DFT results

UGeSe [I4/mmm] (+1% uniaxial strain along [001]) was studied in DFT-PBEsol, where its mean transverse strain ε$_{trans}$ equals -0.176 %.

hexagonal NbW$_{3}$Se$_{6}$Te$_{2}$ [P$\bar{6}$m2] (uniaxially strained by +1.6% along [1$\bar{1}$00]) was studied in r2SCAN+D3(BJ), where its mean transverse strain ε$_{trans}$ equals -0.483 %.